Calculated properties

Task: estimate the DFT-r2SCAN result for the (010) facet of MnRh$_{6}$Al$_{5}$ (Cmmm, orthorhombic) (thickness t = 6.3 Å).
Answer: surface energy σ 2.19 J/m2

Task: estimate the optB88-vdW result for the (100) facet of Ca$_{2}$SnO$_{4}$ (Pbam, orthorhombic) (thickness t = 8.6 Å) (remark: doubtful: it includes the strain energy of another functional's geometry).
Answer: surface energy σ 1.90 J/m2